DFT results

DFT (PBE) predicts that a Hg$_{Ga}$ center in rhombohedral GaAl$_{3}$Sb$_{4}$ (R3m) (1/4 substitution) has an a of 4.411 angstrom, a c lattice constant of 43.43 angstrom, an avg. dopant–NN distance (4 neighbors) of 2.796 angstrom and a volumetric strain based on volume per atom of 0.945 %. DFT-LDA predicts that the (100) surface of Y2Sc2InN5 (C2/m) (9.5 Å film) has a work function of 3.7 eV. In experiments on CdS (P63mc), the electron affinity is 4.5 eV (n-type). WC gives zinc blende CdS(110) surface (16.5 Å slab) an E$_{vac}$ − E$_{CBM}$ of 4.4 eV. r2SCAN meta-GGA predicts that the (001) surface of rock-salt TiN (Fm-3m) (6.3 Å film) has an electronic density of states near the Fermi level (within about 0.2 eV) of 0.372 states/eV per atom. Tersoff (force field) predicts that Si7C (P-43m) has a bulk elastic modulus of 122 GPa. HSE06+D3(BJ)-ATM gives orthorhombic TiVO$_{4}$(010) surface (Pmn2$_{1}$) (11.1 Å slab) a magnetic moment of 0.1 μ_B/atom. DFT (PBEsol) gives orthorhombic CsLaSi$_{4}$(110) surface (C222$_{1}$) (6.7 Å slab) (remark: doubtful) an electronic density of states near the Fermi level (within about 0.2 eV) of 0.304 states/eV per atom. DFT (PBEsol) predicts that a vanadium-for-Ta substitution in hexagonal TaSiC$_{2}$ (P6$_{3}$mc) (1/8 substitution) has an electronic density of states near the Fermi level (within about 0.4 eV) of 0.361 states/eV per atom. r2SCAN meta-GGA predicts that a neutral As$_{i}$ center in monoclinic Ga$_{5}$Al$_{2}$As$_{7}$ (Cm) (simulation box of 42 atoms) (remark: doubtful: the moment doesn't fit the electron count, so bands are partly filled on this k-mesh) has a total spin magnetic moment of the cell of 0.543 μ_B and a largest local spin magnetic moment μ$_{spin}$ of 0.086 μ_B. DFT (PBE) gives monoclinic HfPb$_{2}$Si$_{3}$N$_{8}$ (Pm) a ρ$_{calc}$ of 6.764 g/cm3, an avg. NN distance r$_{NN}$ of 1.854 angstrom, an a of 8.088 angstrom, a cell length b of 3.197 angstrom, a c lattice constant of 8.493 angstrom and an angle between the a and c axes of the conventional cell of 118.1 degrees. DFT (PBE) gives a sheet of Sc$_{4}$Se$_{2}$TeS$_{3}$ (remark: doubtful: it includes the strain energy of another functional's geometry) a mixing energy relative to isostructural Sc$_{2}$SeTe$_{2}$ and Sc$_{2}$SeS$_{2}$ sheets of 4.121 meV atom⁻¹. rev-vdW-DF2 gives LiCuIn2F8 (C2/m) a mixing enthalpy with respect to C2/m CuInF$_{4}$ and C2/m LiInF$_{4}$ of 9.312 meV atom⁻¹.